Simulation summary

r2SCAN predicts that K2AuPO4 [#11] has a nearest-neighbour P–O distance of 1.52 angstrom, a nearest-neighbour Au–O distance of 2.03 angstrom and a nearest-neighbour K–O distance of 2.62 angstrom. r2SCAN predicts that Pd2ZrSi [#63] has a nearest-neighbour Pd–Si distance of 2.46 angstrom and a nearest-neighbour Zr–Si distance of 2.75 angstrom. r2SCAN+rVV10 predicts that AgIn2SbTe2 [#36] has a nearest-neighbour Ag–Sb distance of 2.69 angstrom, a nearest-neighbour In–Sb distance of 2.75 angstrom and a nearest-neighbour Ag–Te distance of 2.81 angstrom. r2SCAN gives Ru2TaGe [#139] a nearest-neighbour Ru–Ge distance of 2.68 angstrom and a nearest-neighbour Ru–Ta distance of 2.68 angstrom. r2SCAN predicts that Sc2NbZn6 [#191] has a nearest-neighbour spacing d(Zn–Zn) of 2.44 angstrom, a nearest-neighbour Nb–Zn distance of 2.89 angstrom and a nearest-neighbour Sc–Zn distance of 2.92 angstrom. r2SCAN+U+rVV10 predicts that Na3Tl3FeBr8 [#12] has a nearest-neighbour Fe–Br distance of 2.68 angstrom, a nearest-neighbour Na–Br distance of 2.93 angstrom and a nearest-neighbour Tl–Br distance of 3.27 angstrom. r2SCAN+rVV10 gives PdPaBr6 [#12] a nearest-neighbour Pd–Br distance of 2.61 angstrom and a nearest-neighbour Pa–Br distance of 2.67 angstrom. r2SCAN predicts that Na4CuMo3O12 [#2] has a nearest-neighbour Mo–O distance of 1.75 angstrom, a nearest-neighbour Cu–O distance of 1.92 angstrom and a nearest-neighbour Na–O distance of 2.30 angstrom. r2SCAN predicts that Sr6In5 [Immm] has a nearest-neighbour Sr–In distance of 3.47 angstrom. r2SCAN gives Ta3VCr8 [#156] a nearest-neighbour spacing d(Cr–Cr) of 2.36 angstrom, a nearest-neighbour Ta–Cr distance of 2.77 angstrom and a nearest-neighbour V–Cr distance of 2.78 angstrom. r2SCAN gives Rh2ZrSn [#59] a nearest-neighbour Rh–Sn distance of 2.76 angstrom and a nearest-neighbour Rh–Zr distance of 2.76 angstrom. r2SCAN+U gives Cr2F7 [Imma] a nearest-neighbour Cr–F distance of 1.74 angstrom. r2SCAN+U+rVV10 predicts that Cs2CuPdCl6 [#139] has a nearest-neighbour Cu–Cl distance of 2.27 angstrom, a nearest-neighbour Pd–Cl distance of 2.38 angstrom and a nearest-neighbour Cs–Cl distance of 3.52 angstrom. r2SCAN+rVV10 predicts that Sr4SnSbO [#63] has a nearest-neighbour Sr–O distance of 2.50 angstrom, a nearest-neighbour Sr–Sb distance of 3.34 angstrom and a nearest-neighbour Sr–Sn distance of 3.39 angstrom. r2SCAN predicts that ZrNi9Sn2 [#123] has a nearest-neighbour spacing d(Ni–Ni) of 2.59 angstrom, a nearest-neighbour Ni–Sn distance of 2.61 angstrom and a nearest-neighbour Zr–Ni distance of 2.62 angstrom. r2SCAN gives Ce2UOs3 [#166] a nearest-neighbour U–Os distance of 2.64 angstrom and a nearest-neighbour spacing d(Ce–Ce) of 2.96 angstrom.